Simulation summary

Crystal; Symmetry; Method; Result
Al₂CuAu; P2/m; DFT (PBEsol); "DOS within ~0.2 eV of EF 0.311 states/eV per atom; average Fermi velocity 9.017 10⁵ m/s; isotropic shear modulus μ (Hill approximation) 33.86 GPa; polycrystalline Young's modulus (Hill) 92.94 GPa; Hill-averaged Poisson ratio 0.372; isotropic aggregate VP 4.363 km/s"
PtRuHfSi₂; I4̄m2; DFT (r2SCAN); "DOS within ~0.2 eV of EF 0.334 states/eV per atom; isotropic shear modulus μ (Hill approximation) 96.56 GPa; polycrystalline Young's modulus (Hill) 251.7 GPa; C11 329.3 GPa; C12 161.4 GPa; C13 140.1 GPa"